## Zr8Ga3Co (space group P422)
LDA results
remark: doubtful: it includes the strain energy of another functional's geometry
ΔH<sub>mix</sub> relative to Zr<sub>2</sub>Co (I4/mcm) and Zr<sub>2</sub>Ga (I4/mcm): 40.22 meV atom⁻¹